First-principles data

Formula  Space group  Theory  Result
AsP$_2$Zr$_4$  Cmcm, no. 63  r2SCAN  nearest neighbours (Zr–P) 2.50 Å; nearest neighbours (Zr–As) 2.71 Å
C$_8$H$_{10}$K$_2$N$_2$Zn  C2/c, no. 15  r²SCAN+rVV10  elastic constant (C44) 4.6 GPa; elastic constant (C55) 8.3 GPa; elastic constant (C66) 5.1 GPa; elastic constant (C15) 2.3 GPa; elastic constant (C25) 1.9 GPa; elastic constant (C35) -0.1 GPa
Ga$_3$MoPd$_{12}$  P4/mmm, no. 123  r2SCAN  field gradient Vzz (Mo) 1.27 ×10²¹ V/m²; field gradient's asymmetry (Mo) 0.00; quadrupole coupling size (Mo) 0.676 MHz; highest NQR line (Mo) 0.203 MHz
C$_{10}$H$_{13}$NO$_6$  P1, no. 1  r²SCAN+rVV10  hole mass (at 3° from [110]) 4.5 m_e; hole mass (at 10° from [1−10]) 6.3 m_e